First-principles data

| compound | case | theory | remark | quadrupole coupling C_Q of ⁷¹Ga [MHz] |
|---|---|---|---|---|
| InGaZnO4 (amorphous) | Ga atom (bonded to 5 O; 3.95 Å from the defect) at an O vacancy (charge +2; the missing O was bonded to 1 Ga and 2 Zn; nearest metals Zn at 2.2 Å, Ga at 2.5 Å, Zn at 2.8 Å, Ga at 3.1 Å and Ga at 3.5 Å) | LAK on r2SCAN geometries | such values missed their lab check; a learned potential made the glass | 24.7 |